DFT results

* amorphous Ga-Zn-O with Ga:Zn = 1:5, Zn atom (bonded to 4 O; 3.64 Å from the defect) at an O vacancy (charge +2; the missing O was bonded to 1 Ga and 2 Zn; nearest metals Zn at 2.0 Å, Zn at 2.7 Å, Ga at 2.7 Å, Zn at 2.8 Å and Zn at 3.0 Å): r2SCAN (remark: such values missed their lab check; a learned potential made the glass; includes a lasting rearrangement of the glass; the sign means little, as η is near 1) quadrupole coupling C_Q of ⁶⁷Zn -11.6 MHz, field-gradient asymmetry η 0.91
* amorphous SiO2 with 4.1 OH per nm², Cl atom (in Cl2Mo; bonded to Mo; Cl-Mo 2.24 Å) of the adsorbed product of the step O-H* + (O)2MoCl3* → (O)3MoCl2* + HCl (earlier: MoCl5 binds at O-H and loses Cl as HCl, then the grafted group loses Cl as HCl to another O-H), coverage 0.69 per nm²: r²SCAN+rVV10 (remark: one small patch, and a learned potential made the glass; the surface is metastable, as it has a lower form; the product may have lower forms) height above the adsorbate-free surface's top heavy atom 2.0 Å
* hydroxylated m-HfO<sub>2</sub>(001) surface at a bridging OH coverage of 7.6 nm⁻², band of the bend of OH bonded to two Hf (the highest in wavenumber of 4 such; one mode per cell) at the reacting site after the step O-H* + MoO2Cl2 → O-MoO2Cl* + HCl, simulation cell of 1.1 nm²: r²SCAN+rVV10 (remark: such values missed their lab check in r2SCAN+rVV10; the product may have lower forms) harmonic wavenumber 1215 cm-1, harmonic wavenumber with D in place of H 879 cm-1
* a Ge vacancy near the interface of GeO2 on Ge(001), 0.1 Å into the amorphous GeO2 from interface 2, at a site bonded to 1 Ge + 3 O: TASK (remark: one site in one model; a metastable level in HSE06; the defect moves or rebonds away from this site; the same calculation in HSE06 missed its lab check) transition level above valence band of Ge (-1/-2) 0.36 eV
* Pd in place of one Nb atom 4.6 Å below the Nb(110) surface: RPBE on rescaled rev-vdW-DF2 geometries (remark: the same calculation in rev-vdW-DF2 missed its lab check on pure metals) substitution energy (Pd taken from solid Pd, Nb returned to solid Nb) -0.82 eV
* one Se atom on free-standing graphene with a four-atom hole (one C and its three neighbours): RPBE-D3(0) on r²SCAN+rVV10 geometries (remark: r2SCAN+rVV10 missed the one such barrier measured; bonds of the sheet break open; partly strain, at r2SCAN+rVV10's lattice constant) energy relative to the free atom (at the transition state for passing through) -2.15 eV
* abstraction WCl<sub>6</sub>(g) + GeH<sub>3</sub>(g) → WCl<sub>5</sub>(g) + GeH<sub>3</sub>Cl(g): ωB97X-D3(BJ) reaction entropy at 298 K and 1 bar 25.4 J/(mol K), zero-point contribution to the reaction enthalpy 7.7 kJ/mol
* amorphous In-Zn-O with In:Zn = 5:1, 13 O atoms (those within 4 Å of the defect) at an O vacancy (charge +2; the missing O was bonded to 3 In; nearest metals In at 2.1 Å, In at 2.1 Å, In at 2.7 Å, Zn at 3.0 Å and In at 3.8 Å): r2SCAN (remark: not checked against measurements; a learned potential made the glass; without the cell's charged background, about 0.2 eV higher per unit of positive charge) mean initial-state O 1s binding-energy shift (relative to the same atoms without the defect) 0.17 eV
* β-silicon nitride, osmium atom occupying a silicon lattice site (Os<sub>Si</sub>), charge +2, spin 1, about Cs symmetry, nucleus: N with 2 Si at 1.80 Å and 1 Os at 1.89 Å, 1.89 Å from the atom with the most spin: HSE06 (remark: the ground state is unsure) net p spin on the atom (in its PAW sphere) 0.166 electrons
* monoclinic zirconium oxide (P2<sub>1</sub>/c, no. 14), platinum atom occupying a zirconium lattice site (Pt<sub>Zr</sub>), charge -3, spin 1/2, about C1 symmetry, nucleus: Pt with 4 O at 2.02 to 2.33 Å and 1 Zr at 2.79 Å, part of the defect and with the most spin: HSE06 (remark: transition-metal guests' couplings missed their lab check; this charge is never the stable one; the orbital term is left out, and may be large) axial ¹⁹⁵Pt hyperfine coupling b (A∥ = a + 2b) -227 MHz
* O interstitial near the Al<sub>2</sub>O<sub>3</sub>/4H-SiC(0001) interface, 0.4 Å into the amorphous Al2O3 from interface 2, the C face, (000-1), of 4H-SiC against Al2O3, bonded to 1 C + 2 Si at charge +2, bonded to 1 Al + 1 C at charge -2: HSE06 (remark: one site in one model; shallow levels aren't counted; includes a wider rearrangement of the stack; involves a charge that breaks a bond of the interface's own; its depth differs with its charge) stable charge with the Fermi level at the VBM of 4H-SiC 2 e, stable charge with the Fermi level at the CBM of 4H-SiC -2 e
* Pca2_1 ZrO<sub>2</sub>(001) ferroelectric capacitor with Ni-terminated NiSi<sub>2</sub>(001) electrodes under short-circuit boundary conditions, film thickness 8 cation planes, fluorite-structured NiSi<sub>2</sub> strained in-plane to match the film, atomically sharp interfaces, single-domain state, P measured from cubic fluorite: PBEsol on r²SCAN+rVV10 geometries (remark: not checked against measurements; the electrode is strained by up to 5.8%) out-of-plane electric field in the film (negative if it opposes the polarization) 3.3 MV/cm
* reaction MoCp(CO)2(NO)* → MoCp(CO)(NO)* + CO* on Mo(321) precovered with 6.6 CO per nm², A = 1.67 nm²: harmonic transition-state theory on optB88-vdW//rev-vdW-DF2 (remark: the same calculation in rev-vdW-DF2 missed its lab check on clean surfaces' barriers; the saddle has no imaginary mode on a rigid slab; may be too fast, as any rise to the separated fragments isn't counted) log10 of the forward rate constant in s⁻¹ (200 °C) 9.3, log10 of the forward rate constant in s⁻¹ (300 °C) 10.0, log10 of the forward rate constant in s⁻¹ (400 °C) 10.5, log10 of the reaction probability per collision from the gas (300 °C, if the layer doesn't block it) 0.0
* amorphous Ga-Zn-O with Ga:Zn = 1:1, O atom (bonded to 2 Ga and 1 Zn; 3.06 Å from the defect) at an O vacancy holding one H (charge +1; as H on metal; the missing O was bonded to 2 Ga and 1 Zn; nearest metals Ga at 1.8 Å, Zn at 2.1 Å, Ga at 2.8 Å, Zn at 2.9 Å and Ga at 3.2 Å): LAK on r²SCAN geometries (remark: such values missed their lab check; a learned potential made the glass) quadrupole coupling C_Q of ¹⁷O 5.63 MHz
* fluorine-terminated bixbyite-type In<sub>2</sub>O<sub>3</sub>(111) with a F surface density of 3.4 nm⁻², ligand transfer F* + BCl3 → Cl* + BFCl2, which hands Cl to a top In atom (originally bonded to 3 O and 3 F), cell area 1.78 nm²: ωB97M-V//r²SCAN+rVV10 (remark: not checked against measurements) energy of the most strongly bound state found (relative to the separated reactants) -3.11 eV, reaction energy (from the most strongly bound state found to the separated products) 2.07 eV
* F/Ge(100)-(2×1) with F-Ge-Ge-F dimers, etch step (*Ge)2(*GeF)GeF + H(g) → (*Ge)2GeHF + *GeF• (H• breaking the Ge-Ge dimer bond), in-plane cell area of 1.28 nm²: HSE06-D3(BJ)//r²SCAN+rVV10 with a ωB97M-V cluster correction (remark: not checked against measurements) reaction energy (from the separated reactants to the product) -2.00 eV